Computed values

We ran HSE06 ΔSCF on r2SCAN+rVV10 geometries on a surface Al atom (bonded to 3 O, and to N of the adsorbate; 0.4 Å above the adsorbate-free surface's top heavy atom) beside intact adsorbed SiMe3(NMe2) on clean (0001)-oriented α-Al2O3 surface (coverage 0.73 per nm²) (remark: its lab check passed, but had no case like this; its calibration, in a metal, may not carry over) and found that its Al 2p3/2 binding energy (referenced to the vacuum level of the adsorbate-free surface, calibrated to one measured line) is 78.07 eV.
When the gas-phase dissociation NbF5(NH3)⁺ (in loosely held pieces) → NbF4(NH3)⁺ + F is calculated with ωB97M-V//ωB97X-D3(BJ) (remark: not checked against measurements), the ΔE_diss(0 K) is 2.03 eV.